First-principles data

Q: What does HSE06 give for Ti on In's site in InAl3As4 (P-43m) (an ordered alloy) (remark: less sure for a partly filled d or f shell; this method missed its lab check)?
A: The transition level ε(0/+1) measured from the VBM is 0.56 eV, the transition level ε(0/+1) measured down from the CBM is 1.59 eV, the transition level ε(−1/0) measured from the VBM is 1.57 eV and the transition level ε(−1/0) measured down from the CBM is 0.59 eV.

Q: What does HSE06 on r²SCAN geometries give for nickel interstitial in amorphous La<sub>2</sub>O<sub>3</sub> (average of the lowest-energy sites of the cells) (remark: not checked against measurements; a learned potential made the glass; charge or spin leaves the guest in some cells)?
A: The transition level ε(0/+1) measured from the VBM is 3.42 eV.

Task: estimate the HISS result for Ag<sub>Hf</sub> in HfZrO<sub>4</sub> (Pc) (M<sub>tot</sub> = 1 μ_B at q = 0, M<sub>tot</sub> = 0 μ_B at q = -1) (remark: this method missed its lab check).
Answer: transition level ε(−1/0) measured from the VBM 1.59 eV and transition level ε(−1/0) measured down from the CBM 4.90 eV

Q: What does HSE06 give for (CF)_S in free-standing monolayer 2H-WS<sub>2</sub> (remark: such values missed their lab check)?
A: The transition level ε(−1/0) measured from the VBM is 0.66 eV, the transition level ε(−1/0) measured down from the CBM is 1.70 eV and the Fermi-level position of the 0/-1 charge-state transition, with the vacuum level as zero is -5.45 eV.

Q: What does DD-r²SCAN give for the (Be<sub>Ga</sub> + V<sub>Ga</sub>) complex in zincblende GaAs (M<sub>tot</sub> = 2 μ_B at q = -2, M<sub>tot</sub> = 1 μ_B at q = -3) (remark: the pair isn't bound at some charges)?
A: The transition level ε(−3/−2) measured from the VBM is 0.70 eV and the transition level ε(−3/−2) measured down from the CBM is 0.65 eV.

Task: estimate the r²SCAN result for Na<sub>Al</sub> in sapphire (Al<sub>2</sub>O<sub>3</sub>) (M<sub>tot</sub> = 1 μ_B at q = -1, M<sub>tot</sub> = 0 μ_B at q = -2) (remark: less sure for a partly filled level; this method missed its lab check).
Answer: transition level ε(−2/−1) measured from the VBM 0.92 eV and transition level ε(−2/−1) measured down from the CBM 6.23 eV

Task: estimate the HSE06 result for the (Mg<sub>Si</sub> + Si<sub>N</sub>) complex in beta-Si<sub>3</sub>N<sub>4</sub> (nitrogen site having 3 silicon neighbours, mean distance 1.74 Å, excess of spin-up over spin-down worth 1 μB at charge +2 and 0 μB at charge +1, charge +1 relaxed to a metastable form) (remark: it has rearranged away from the named sites).
Answer: transition level ε(+1/+2) measured from the VBM 3.11 eV and transition level ε(+1/+2) measured down from the CBM 2.66 eV

Q: What does HSE06 give for the (V<sub>Te</sub> + V<sub>Te</sub>) complex in sphalerite ZnTe (energetically preferred configuration in each charge state) (remark: the pair may not be bound; not checked against measurements)?
A: The transition level ε(+2/+4) measured from the VBM is 0.27 eV, the dε(+4/+2)/dP, referenced to the VBM is -152 meV/GPa and the d[E<sub>C</sub> − ε(+4/+2)]/dP is 261 meV/GPa.

Task: estimate the r²SCAN result for antimony interstitial in amorphous AlN (average of the lowest-energy sites of the cells) (remark: not checked against measurements; a learned potential made the glass).
Answer: transition level ε(+2/+3) measured from the VBM 0.07 eV, transition level ε(+1/+2) measured from the VBM 0.38 eV and transition level ε(−1/+1) measured from the VBM 2.09 eV

Task: estimate the DD-RSH-CAM result for Au<sub>In</sub> in In<sub>3</sub>AlAs<sub>4</sub> (P-43m) (atomically ordered alloy) (remark: spin-orbit coupling matters here, and is left out; less sure for a partly filled d or f shell).
Answer: transition level ε(−1/0) measured from the VBM 0.58 eV and transition level ε(−1/0) measured down from the CBM 0.57 eV

Task: estimate the r²SCAN+rVV10 with HSE06 band edges result for interstitial Ti in cristobalite-like GeSe2 (I-42d) (remark: a lower state may be missing; less sure for a partly filled d or f shell).
Answer: transition level ε(−1/0) measured from the VBM 1.58 eV, transition level ε(−1/0) measured down from the CBM 0.80 eV, transition level ε(−2/−1) measured from the VBM 1.91 eV and transition level ε(−2/−1) measured down from the CBM 0.47 eV

Q: What does HSE06 give for N<sub>O</sub> in cassiterite (SnO<sub>2</sub>) (M<sub>tot</sub> = 2 μ_B at q = +1, M<sub>tot</sub> = 1 μ_B at q = 0) (remark: one charge is never the lowest (negative U))?
A: The transition level ε(0/+1) measured from the VBM is 0.32 eV and the transition level ε(0/+1) measured down from the CBM is 2.54 eV.